{"formula": "α-cristobalite SiO2(101) slab with single (Q3) silanols at a coverage of 4.9 nm⁻²", "case": "C atom (in C8H17CoN2; bonded to 3 H and C; C-C 1.52 Å; one of 4 alike) of the adsorbed product of the step O-H* + Co(iPr-amd)2 → O-Co(iPr-amd)* + HiPr-amd (iPr-amd = N,N'-diisopropylacetamidinato), adsorbed at an areal density of 0.61/nm²", "xc": "r2SCAN ΔSCF on r2SCAN+rVV10 geometries", "remark": "not checked against measurements; the product may have lower forms", "core-level C 1s binding-energy shift (relative to C bonded to 4 H in gaseous CH4) [eV]": -0.76, "initial-state part of the C 1s shift (relative to C bonded to 4 H in gaseous CH4) [eV]": 0.54, "final-state (screening) part of the C 1s shift (relative to C bonded to 4 H in gaseous CH4) [eV]": -1.30}
{"formula": "HfO2 (amorphous, 6.7 surface OH per nm²)", "case": "C atom (bonded to 2 H, N and C; one of 2 alike) of intact adsorbed SiH3(NEt2), adsorbed at an areal density of 0.84/nm²", "xc": "PBEsol ΔSCF on r2SCAN+rVV10 geometries", "remark": "not checked against measurements; one small patch, and a learned potential made the glass", "core-level C 1s binding-energy shift (relative to C bonded to 2 H, N and C in gaseous SiH3(NEt2)) [eV]": -1.08}
{"formula": "hydroxylated bixbyite In2O3(111), with 3.4 bridging OH per nm²", "case": "C atom (bonded to H and 2 O, and to O of the surface) of intact adsorbed HCOOH, coverage 0.56 per nm²", "xc": "HSE06 ΔSCF on r2SCAN+rVV10 geometries", "remark": "not checked against measurements; at best metastable, as a reacted form is lower", "core-level C 1s binding-energy shift (relative to C bonded to H and 2 O in gaseous HCOOH) [eV]": -2.92}
{"formula": "bare Ru(0001)", "case": "C atom (in C3H9Si; bonded to 3 H and Si) of the adsorbed product of the step SiMe3(NMe2) → SiMe3* + NMe2*, coverage 0.99 per nm²", "xc": "PBEsol ΔSCF on r2SCAN+rVV10 geometries", "remark": "not checked against measurements; the product may have lower forms", "core-level C 1s binding-energy shift (relative to C bonded to 3 H and Si in gaseous SiMe3(NMe2), after adding the adsorbate-free surface's work function) [eV]": -0.85}
{"formula": "4H-silicon carbide", "sg": "P6_3mc, No. 186", "case": "iridium interstitial (Ir_i), 4H polytype, charge +1, atom: C with 2 Si at 1.77 to 1.85 Å and 1 Ir at 1.83 Å, 1.8 Å from the defect", "xc": "r2SCAN ΔSCF", "remark": "such values missed their lab check", "core-level C 1s binding-energy shift (relative to the same site in the perfect crystal) [eV]": 0.62, "core-level C 1s binding-energy shift (relative to the mean over C's sites in the perfect crystal) [eV]": 0.60, "initial-state part of the C 1s shift (relative to the same site in the perfect crystal) [eV]": 1.32, "final-state (screening) part of the C 1s shift (relative to the same site in the perfect crystal) [eV]": -0.70}
{"formula": "bare Pd(111) slab", "case": "C atom (in C5H5; bonded to H and 2 C, and to Pd of the surface; one of 5 alike) of reacted MgCp2 (split into C5H5Mg (on Pd) and C5H5 (on Pd)), adsorbed at an areal density of 0.95/nm²", "xc": "RPBE ΔSCF on r2SCAN+rVV10 geometries", "remark": "not checked against measurements; other products may be lower", "core-level C 1s binding-energy shift (relative to C bonded to H, 2 C and Mg in gaseous MgCp2, after adding the adsorbate-free surface's work function) [eV]": -0.72}
{"formula": "clean, distorted cubic TaN(100) surface", "case": "C atom (bonded to H, 2 C and Co; one of 4 alike) of intact adsorbed CoCp2, adsorbed at an areal density of 0.65/nm²", "xc": "RPBE ΔSCF on r2SCAN+rVV10 geometries", "remark": "not checked against measurements; the thin slab distorts; the surface is metastable, as it has a lower form; partly dissociated, with a bond stretched by over 18%; the slab is probably too thin, so it may be 0.4 eV off", "core-level C 1s binding-energy shift (relative to C bonded to 4 H in gaseous CH4, after adding the adsorbate-free surface's work function) [eV]": -3.45}
{"formula": "pristine (1-102) facet of α-phase Al2O3", "case": "C atom (bonded to 3 H and O) of intact adsorbed MeOH, adsorbed at an areal density of 0.82/nm²", "xc": "HSE06 ΔSCF on r2SCAN+rVV10 geometries", "remark": "not checked against measurements", "core-level C 1s binding-energy shift (relative to C bonded to 3 H and O in gaseous MeOH) [eV]": -0.41}
{"formula": "bare β-Si3N4 (10-10) surface", "case": "C atom (in C2H3O2; bonded to 3 H and C) of reacted acetic acid (split into C2H3O2 (on Si) and H (on N)), adsorbed at an areal density of 0.76/nm²", "xc": "PBEsol ΔSCF on r2SCAN+rVV10 geometries", "remark": "not checked against measurements; other products may be lower; less sure, as electrons probably drifted into a level that the hole pulls down", "core-level C 1s binding-energy shift (relative to C bonded to 3 H and C in gaseous AcOH) [eV]": 0.91}
{"formula": "bare β-Ga2O3(010)", "case": "C atom (in C4H12NSi; bonded to 3 H and N; 2.3 Å above the adsorbate-free surface's top heavy atom) of reacted SiMe2(NMe2)2 (split into C4H12NSi (on Ga and O) and C2H6N (on Ga)), coverage 0.73 per nm²", "xc": "r2SCAN ΔSCF on r2SCAN+rVV10 geometries", "remark": "not checked against measurements; the surface is metastable, as it has a lower form; other products may be lower", "core-level C 1s binding-energy shift (relative to C bonded to 3 H and N in gaseous SiMe2(NMe2)2) [eV]": 0.28, "initial-state part of the C 1s shift (relative to C bonded to 3 H and N in gaseous SiMe2(NMe2)2) [eV]": 1.38, "final-state (screening) part of the C 1s shift (relative to C bonded to 3 H and N in gaseous SiMe2(NMe2)2) [eV]": -1.10}
{"formula": "surface-hydroxylated anatase TiO2(001) (4.7 OH_t/nm²)", "case": "C atom (bonded to 3 H and C; one of 3 alike) of intact adsorbed NEt3, adsorbed at an areal density of 0.78/nm²", "xc": "r2SCAN ΔSCF on r2SCAN+rVV10 geometries", "remark": "not checked against measurements; the real surface's full reconstruction is left out; at best metastable, as a reacted form is lower", "core-level C 1s binding-energy shift (relative to C bonded to 3 H and C in gaseous NEt3) [eV]": -0.32, "initial-state part of the C 1s shift (relative to C bonded to 3 H and C in gaseous NEt3) [eV]": 0.91, "final-state (screening) part of the C 1s shift (relative to C bonded to 3 H and C in gaseous NEt3) [eV]": -1.23}
{"formula": "bare Al(111) slab", "case": "C atom (in C12H10Co2O6; bonded to H, C and 2 Co) of reacted dicobalt hexacarbonyl tert-butylacetylene (rearranged), adsorbed at an areal density of 0.91/nm²", "xc": "PBEsol ΔSCF on r2SCAN+rVV10 geometries", "remark": "not checked against measurements; other products may be lower; a charge-transfer final state, so the main line may lie higher", "core-level C 1s binding-energy shift (relative to C bonded to H, C and 2 Co in gaseous CCTBA, after adding the adsorbate-free surface's work function) [eV]": -2.11}